Computed values

## reaction NiCp(NO)* → Ni(NO)* + (Cp)* on Al/Ni-terminated NiAl(110) precovered with 6.4 CH3 per nm², A = 0.94 nm²
harmonic transition-state theory on rev-vdW-DF2 results
remark: this method missed its lab check on clean surfaces' barriers; a lower path may have been missed; only an estimate, as no saddle converged; may be too fast, as any rise to the separated fragments isn't counted
200 °C forward rate constant, log10(k/s⁻¹): -10.2
300 °C forward rate constant, log10(k/s⁻¹): -5.8
400 °C forward rate constant, log10(k/s⁻¹): -2.6
decadic logarithm of the reactive sticking coefficient at 300 °C in the absence of blocking by the layer: -9.9

## CH3CH(CH3)OH(a) → CH3C(CH3)OH(a) + H(a) on the Mo(110) surface with a preadsorbed bromine density of 5.3 atoms/nm², A = 1.12 nm²
harmonic transition-state theory on RPBE//rev-vdW-DF2 results
remark: the layer rearranges into a higher form than its reference, and a lower one may exist; may be too fast, as any rise to the separated fragments isn't counted; the reactant is unbound in this method, so this means little
200 °C forward rate constant, log10(k/s⁻¹): -3.6
300 °C forward rate constant, log10(k/s⁻¹): -0.7
400 °C forward rate constant, log10(k/s⁻¹): 1.3

## reaction Al(N(CH3)2)Cl* → Al(N(CH3)2)* + Cl* on Al/Cu-terminated η2-CuAl(001) (axes b < c < a)
harmonic transition-state theory on RPBE//rev-vdW-DF2 results
200 °C forward rate constant, log10(k/s⁻¹): 4.4
300 °C forward rate constant, log10(k/s⁻¹): 5.8
400 °C forward rate constant, log10(k/s⁻¹): 6.8
common logarithm of the rate constant of the back reaction in s⁻¹ per site, at 300 °C and unit coverages: 8.0

## AlH(CH3)2* → AlH(CH3)* + CH3* on Ta-precovered, Al-terminated Al3Ta(110) (17.9 Ta/nm²), A = 1.4 nm²
harmonic transition-state theory on rev-vdW-DF2 results
remark: this method missed its lab check on clean surfaces' barriers; it may split as it lands; the barrier may be too high, as the path starts above the reactants' lowest state; further bonds break past the saddle
200 °C forward rate constant, log10(k/s⁻¹): 9.7
300 °C forward rate constant, log10(k/s⁻¹): 10.3
400 °C forward rate constant, log10(k/s⁻¹): 10.7

## SiH2Cl2* dissociation to SiHCl2* and H* on CH3CH(CH3)O-precovered (4.4 nm⁻²), Si-terminated C54-TiSi2(111), A = 1.36 nm²
harmonic transition-state theory on rev-vdW-DF2 results
remark: this method missed its lab check on clean surfaces' barriers; the surface itself rearranges; the layer rearranges into a lower form than its reference; an adsorbed state may be short-lived; the layer has a lower arrangement that the search missed; counts from the reactant's rearranged layer; the top may be too high, as its layer is in a higher form than the reactant's; the search may have missed a lower arrangement of the layer; getting through the layer probably has a higher barrier
200 °C forward rate constant, log10(k/s⁻¹): -0.3
300 °C forward rate constant, log10(k/s⁻¹): 1.7
400 °C forward rate constant, log10(k/s⁻¹): 3.1

## reaction Ir(EtCp)(chd)* + O* → Ir(chd)* + cyclo[C(CH2CH3)(O)CHCHCHCH]* on Ir(111) precovered with 5.0 O per nm², 1.61 nm² cell, chd: 1,3-cyclohexadiene
harmonic transition-state theory on r2SCAN+rVV10//rev-vdW-DF2 results
remark: the same calculation in rev-vdW-DF2 missed its lab check on clean surfaces' barriers; an adsorbed state may be short-lived; the path may rise further; only an estimate, as no saddle converged; may be too fast, as any rise to the separated fragments isn't counted
200 °C forward rate constant per site at unit coverages, log10(k/s⁻¹): 1.2
300 °C forward rate constant per site at unit coverages, log10(k/s⁻¹): 3.0
400 °C forward rate constant per site at unit coverages, log10(k/s⁻¹): 4.3

## reaction Sc(cyclo[CCHCHCHCH])* → Sc* + cyclo[CCHCHCHCH]* on Sc/Si-terminated ScSi(010) (axes c < a < b)
harmonic transition-state theory on r2SCAN+rVV10//rev-vdW-DF2 results
remark: the same calculation in rev-vdW-DF2 missed its lab check on barriers; the saddle has no imaginary mode on a rigid slab; DFT didn't follow the whole path
200 °C forward rate constant, log10(k/s⁻¹): -8.8
300 °C forward rate constant, log10(k/s⁻¹): -5.1
400 °C forward rate constant, log10(k/s⁻¹): -2.4
common logarithm of the rate constant of the back reaction in s⁻¹ per site, at 300 °C and unit coverages: 9.1

## the reaction Al(CH3)2Cl* → Al(CH3)2* + Cl* on Al-terminated RuAl(100) precovered with 1.9 tmm per nm², 1.07 nm² cell, tmm: trimethylenemethane
harmonic transition-state theory on optB88-vdW//rev-vdW-DF2 results
remark: the same calculation in rev-vdW-DF2 missed its lab check on clean surfaces' barriers; the barrier may be too high, as the path starts above the reactants' lowest state; the program warned about an electronic state; may be too fast, as any rise to the separated fragments isn't counted
200 °C forward rate constant, log10(k/s⁻¹): 3.9
300 °C forward rate constant, log10(k/s⁻¹): 5.3
400 °C forward rate constant, log10(k/s⁻¹): 6.3
decadic logarithm of the reactive sticking coefficient at 300 °C in the absence of blocking by the layer: 0.0

## Al(C2H5)2Cl* → Al(C2H5)Cl* + C2H5* on the Al/Cu-terminated θ-CuAl2(101) surface
harmonic transition-state theory on RPBE//rev-vdW-DF2 results
remark: the saddle is mainly another motion than the bond's breaking
200 °C forward rate constant, log10(k/s⁻¹): 6.9
300 °C forward rate constant, log10(k/s⁻¹): 7.8
400 °C forward rate constant, log10(k/s⁻¹): 8.5
common logarithm of the rate constant of the back reaction in s⁻¹ per site, at 300 °C and unit coverages: 6.9
log10 of the fraction of gas-phase collisions with the surface that lead to reaction at 300 °C: -6.3

## surface step SiH4* + Cl* → SiH3* + HCl* on an Rh(211) slab carrying 5.6 preadsorbed Cl atoms per nm², A = 1.07 nm²
harmonic transition-state theory on rev-vdW-DF2 results
remark: this method missed its lab check on clean surfaces' barriers; an adsorbed state may be short-lived; only a state on top of the layer, and a chemisorbed one may have been missed; it may split as it lands; only an estimate, as no saddle converged
200 °C forward rate constant per site at unit coverages, log10(k/s⁻¹): 8.2
300 °C forward rate constant per site at unit coverages, log10(k/s⁻¹): 8.7
400 °C forward rate constant per site at unit coverages, log10(k/s⁻¹): 9.0

## the reaction Ru(cyclo[C(CHCH3)CHCHCHCHCH])(CH2CHCHCH2)* → Ru(CH2CHCHCH2)* + cyclo[C(CHCH3)CHCHCHCHCH]* on Ru(0001)
harmonic transition-state theory on rev-vdW-DF2 results
remark: this method missed its lab check on barriers; an adsorbate's ring lies on the surface, and has nearly left its metal; the saddle has no imaginary mode on a rigid slab; the barrier may be too low, as DFT didn't follow the whole path
200 °C forward rate constant, log10(k/s⁻¹): 8.2
300 °C forward rate constant, log10(k/s⁻¹): 9.1
400 °C forward rate constant, log10(k/s⁻¹): 9.7

## oxygen transfer to the surface (MoOBr* → MoBr* + O*) on Si-terminated Mo3Si(110) with an initial Si adatom density of 17.7 nm⁻², A = 1.35 nm²
harmonic transition-state theory on optB88-vdW//rev-vdW-DF2 results
remark: the same calculation in rev-vdW-DF2 missed its lab check on clean surfaces' barriers; the surface itself rearranges; the saddle has no imaginary mode on a rigid slab; the search may have missed a lower arrangement of the layer
200 °C forward rate constant, log10(k/s⁻¹): 7.0
300 °C forward rate constant, log10(k/s⁻¹): 7.9
400 °C forward rate constant, log10(k/s⁻¹): 8.6

## the reaction HfBr* + H* → Hf* + HBr* on Hf/N-terminated HfN(100)
harmonic transition-state theory on RPBE//rev-vdW-DF2 results
remark: freeing the products takes more than this barrier; probably too high; only an estimate, as no saddle converged; a reactant or product has no intact minimum
200 °C forward rate constant per site at unit coverages, log10(k/s⁻¹): -19.0
300 °C forward rate constant per site at unit coverages, log10(k/s⁻¹): -13.1
400 °C forward rate constant per site at unit coverages, log10(k/s⁻¹): -9.0

## CH3CO* → CH2CO* + H* on Pt(111)
harmonic transition-state theory on rev-vdW-DF2 results
remark: this method missed its lab check on barriers
200 °C forward rate constant, log10(k/s⁻¹): 4.1
300 °C forward rate constant, log10(k/s⁻¹): 5.7
400 °C forward rate constant, log10(k/s⁻¹): 6.8
common logarithm of the rate constant of the back reaction in s⁻¹ per site, at 300 °C and unit coverages: 4.8

## the reaction Si3H8* → SiH3SiHSiH3* + H* on Si-terminated TaSi2(10-12) precovered with 11.8 Si per nm², 1.53 nm² cell
harmonic transition-state theory on rev-vdW-DF2 results
remark: this method missed its lab check on clean surfaces' barriers
200 °C forward rate constant, log10(k/s⁻¹): 7.1
300 °C forward rate constant, log10(k/s⁻¹): 8.0
400 °C forward rate constant, log10(k/s⁻¹): 8.5
common logarithm of the rate constant of the back reaction in s⁻¹ per site, at 300 °C and unit coverages: -1.9
log10 of the fraction of gas-phase collisions with the surface that lead to reaction at 300 °C: -3.2

## bond scission in SiBr3Cl* yielding SiBr2Cl* + Br* on hexagonal MoSi2(10-11) terminated by Si atoms
harmonic transition-state theory on RPBE//rev-vdW-DF2 results
remark: the surface itself rearranges; the reactant is unbound in this method, so this means little
200 °C forward rate constant, log10(k/s⁻¹): 3.4
300 °C forward rate constant, log10(k/s⁻¹): 5.1
400 °C forward rate constant, log10(k/s⁻¹): 6.2